DFT results

r2SCAN+rVV10 gives a single Li atom on unsupported monolayer hexagonal BN with a one-ring, six-atom pore (remark: this method missed its lab check) a binding energy (at its deepest site, against the free atom, positive if bound) of 3.68 eV, an energy relative to bulk Li (at its deepest site) of -2.06 eV and an energy relative to an adatom on the pristine sheet (at its deepest site) of -3.54 eV.

r²SCAN gives an In atom (bonded to 5 O; to 6 O without the defect; 2.20 Å from the defect) at an O vacancy (charge +2; the missing O was bonded to 1 In and 3 Zn; nearest metals Zn at 2.2 Å, In at 2.2 Å, Zn at 2.4 Å, Zn at 2.5 Å and Zn at 3.3 Å) in amorphous InGaZnO4 (a-InGaZnO4) (remark: such values missed their lab check, which had only other elements; a learned potential made the glass; the sign means little, as η is near 1) a quadrupole coupling C_Q of ¹¹⁵In of 146 MHz and a field-gradient asymmetry η of 0.90.

ωB97X-D3(BJ) predicts that the gas-phase reaction between MoO2F2 and N2H4 yielding the addition product MoO(NH2NH)(OH)F2 has a H-N distance (broken bond, in the product) of 3.32 Å, a H-N Mayer bond order (broken bond, in the product) of 0.00, a Mo-N distance (new bond in the product) of 1.97 Å, a Mo-N Mayer bond order (new bond in the product) of 1.54, a H-O distance (new bond in the product) of 0.97 Å and a H-O Mayer bond order (new bond in the product) of 0.94.

r2SCAN+rVV10 gives an O atom (in OH; bonded to H, and to Al of the surface; accepting an H bond from O) of reacted H2O (split into OH (on Al) and H (on O)) on clean amorphous Al2O3 (coverage 0.90 per nm²) (remark: one small patch, and a learned potential made the glass; other products may be lower) a bond length O-H of 0.96 Å, a bond length O-Al (to the surface) of 1.73 Å, a hydrogen-bond length from H to its acceptor (accepted from O) of 1.62 Å and a height above the adsorbate-free surface's top heavy atom of 0.8 Å.

r2SCAN+rVV10 gives one Cr atom on free-standing monolayer 1H-MoS2 with O in place of one S of the upper face (where it lands from above) (remark: this method missed its lab check) a height above the sheet's mid-plane of 2.81 Å.

B3LYP-D4/C-PCM predicts that IM2 along the aqueous-phase pathway for Si–N bond breaking by the H2F3⁻ anion in the Si(NHSiH3)2F-NHSiH3 cluster model of silicon nitride (3 further explicit waters, etchant at 1 mol/L, associative path; at this point: adduct) has a Si-N distance (bond to the leaving group) of 1.735 Å.

r2SCAN+rVV10 gives aniline adsorbed on hydroxylated β-Ga2O3(010), with 5.8 terminal OH and 5.8 bridging OH per nm² (coverage 0.73 per nm², intact) a net Bader charge on the adsorbate of 0.11 e and a vacuum level shift on adsorption of -0.42 eV.

rev-vdW-DF2 gives CHCHC(CHC)CHCH adsorbed on Co(0001) a shortest bond from adsorbate C to surface Co of 1.82 Å and a longest C-C bond length within the adsorbate of 1.46 Å.

rev-vdW-DF2//r2SCAN+rVV10 predicts that the reaction SiHCl3(g) → SiHCl2* + Cl* (dissociative adsorption) at two bonded surface atoms (bare Si and bare Si) on otherwise H-terminated Si(110) (1.25 nm² cell) (remark: not checked against measurements) has an adsorption energy before reaction (negative if bound) of -0.38 eV and a reaction energy (from the separated reactants to the product) of -2.21 eV.

r2SCAN+rVV10 predicts that the reaction B-O + NH3 → B-NH2 + H-O of one molecule with one B-O bond in borophosphosilicate glass (Si28B6P4O75, B:P:Si = 3:2:14) (at one 1.37 Å bond picked as typical, with the attacked B bonded to 3 O, and the leaving O to 1 B and 1 Si at an angle of 138° to the bond, at the transition state) (remark: the glass is a bond-switching model) has an imaginary wavenumber with the rest of the glass held still of 834 cm-1, a distance from the attacked B to the leaving O of 2.17 Å, a distance from the attacked B to the molecule's N of 1.53 Å, a distance from the molecule's N to the transferred H of 1.19 Å and a distance from the leaving O to the transferred H of 1.30 Å.

HSE06 on r2SCAN geometries predicts that an O atom (bonded to 2 In and 2 Zn; 3.06 Å from the defect) at an O vacancy (charge 0; the missing O was bonded to 2 In and 1 Zn; nearest metals Zn at 1.7 Å, In at 1.7 Å, In at 2.1 Å, In at 3.2 Å and In at 3.4 Å) in amorphous InZnO_x (In/Zn = 1/1) (remark: such values missed their lab check; a learned potential made the glass) has a quadrupole coupling C_Q of ¹⁷O of -1.38 MHz.

PBEsol predicts that perovskite SrTiO3 with 1 La for Sr and 1 Al for Ti in 4 formula units (lowest arrangement found, (110) film clamped to the lattice of SrRuO3, space group P1, pseudocubic axes a ≤ b) (remark: the same calculation in PBEsol on the r2SCAN+rVV10 structure missed its lab check; for one orientation of the dopants) has an optical permittivity along a of 5.64, an optical permittivity along b of 5.71 and an optical permittivity along c of 5.70.